[transition-state theory on rev-vdW-DF2//r2SCAN+rVV10] amorphous SiO2 with a methylated surface, used as a model of SiOCH, having 2.8 Si-CH3 and 1.4 OH per square nanometer, pentanenitrile adsorbed, 1.45 nm² cell, gas at 10 Pa (remark: not checked against measurements; one patch of a glass that a learned potential made; the slab may have a lower form): common logarithm of the fraction of sites occupied by the intact molecule at equilibrium at 250 °C, disregarding reactions = -6.0